Computed values

TiSnS4 (space group P-3m1), +2.4% biaxial strain in the (0001) plane, other dimensions held; TPSS; directionally averaged hole effective mass (harmonic mean) 0.724 m_0
MgPbSe₂ (space group P3m1, trigonal); TASK; directionally averaged hole effective mass (harmonic mean) 1.042 m_0